Computed values

orthorhombic dinickel silicide (Ni2Si) (space group Pnma), migration of the boron interstitial
functional: r2SCAN+rVV10 on rescaled r2SCAN geometries
remark: not checked against measurements; reaching this path from the most stable site may cost more
diffusion barrier in the (100) plane without zero-point correction: 0.97 eV
E_m in the (100) plane (incl. r2SCAN ZPE): 0.94 eV